Calculated properties

HSE06 on r2SCAN+rVV10 geometries run on polar orthorhombic (Pca21) Hf0.5Zr0.5O2 with Ce on 6.25% of the cation sites, (001) film at 0% biaxial strain, one quasi-random Hf15Zr15Ce2O64 cell, uniform polarization reversal through the tetragonal structure (remark: not checked against measurements) finished: switching barrier E_b = 50.8 meV per formula unit